Computed values

| compound | case | functional | remark | energy of the segregated solute minus that of the solute on a substitutional site in bulk Rh [eV] |
|---|---|---|---|---|
| sigma-5 (210)[001] symmetric tilt grain boundary in fcc Rh with In impurity | Rh substitutional site, 1.8 Å off the boundary plane, 1 solute/0.81 nm² | r²SCAN | this method missed its lab check | -0.52 |